Crystal & Symmetry & Case & Theory & Remark & Result \\
\hline
copper (Cu) & Fm$\bar{3}$m & pair of carbon and hydrogen interstitials, supercell of 108 sites, d(C–H) = 5.08 Å, no host neighbors in common, CN(C–Cu) = 6, CN(H–Cu) = 6 & r²SCAN & not checked against measurements & binding energy (positive if they attract) -0.003 eV \\
one Al atom on substrate-free monolayer 1H-MoTe$_{2}$ with an isolated O_Te point defect in the top Te sublayer & - & - & RPBE on r²SCAN+rVV10 geometries & the same calculation in r2SCAN+rVV10 missed its lab check & binding energy (at its deepest site, against the free atom, positive if bound) 1.89 eV; energy relative to the free atom (at the transition state for passing through) 0.38 eV; energy relative to an adatom on the pristine sheet (at its deepest site) -0.95 eV; energy relative to an adatom on the pristine sheet (at the transition state for passing through) 1.31 eV \\
single Bi atom on free-standing ML 1H-MoSe$_{2}$ with a pair of nearest-neighbour vacant Se columns & - & - & r²SCAN+rVV10 & this method missed its lab check & binding energy (at its deepest site, against the free atom, positive if bound) 2.99 eV; energy relative to the free atom (at the transition state for passing through) -1.05 eV; energy relative to bulk Bi (at its deepest site) -0.44 eV; energy relative to bulk Bi (at the transition state for passing through) 1.50 eV; energy relative to an adatom on the pristine sheet (at its deepest site) -2.66 eV; energy relative to an adatom on the pristine sheet (at the transition state for passing through) -0.72 eV \\
one Cr atom on substrate-free graphene with a hexagonal six-atom vacancy whose 6 undercoordinated edge atoms are exchanged for N & - & - & rev-vdW-DF2 on r²SCAN+rVV10 geometries & the same calculation in r2SCAN+rVV10 missed its lab check & binding energy (at its deepest site, against the free atom, positive if bound) 4.48 eV; energy relative to an adatom on the pristine sheet (at its deepest site) -4.07 eV \\
one Pt atom on a freestanding ML h-BN membrane with a single N-site vacancy (V_N) & - & - & HSE06+rVV10 on r²SCAN+rVV10 geometries & the same calculation in r2SCAN+rVV10 missed its lab check & binding energy (at its deepest site, against the free atom, positive if bound) 7.10 eV; energy relative to the free atom (at the transition state for passing through) -2.93 eV; energy relative to an adatom on the pristine sheet (at its deepest site) -5.55 eV; energy relative to an adatom on the pristine sheet (at the transition state for passing through) -1.38 eV \\
single Cs atom on free-standing monolayer 1H-WS$_{2}$ with a single W vacancy & - & - & RPBE on r²SCAN+rVV10 geometries & the same calculation in r2SCAN+rVV10 missed its lab check & binding energy (at its deepest site, against the free atom, positive if bound) 2.78 eV; energy relative to the free atom (at the transition state for passing through) 3.80 eV; energy relative to an adatom on the pristine sheet (at its deepest site) -1.89 eV; energy relative to an adatom on the pristine sheet (at the transition state for passing through) 4.69 eV \\
Al & Fm-3m & H-H pair (interstitial H), 108-site supercell & r²SCAN & not checked against measurements & binding energy (of the most stable configuration found, positive if they attract) 0.091 eV \\
molybdenum (Mo) & Im$\bar{3}$m & Al_Mo-N_i pair, separated by 1.83 Å, 4 host atoms adjacent to both, 5 Mo around N, 108-site supercell & PBEsol on rescaled r²SCAN geometries & not checked against measurements; the interaction reaches far, so further shells and periodic images may matter & binding energy (positive if they attract) 0.641 eV \\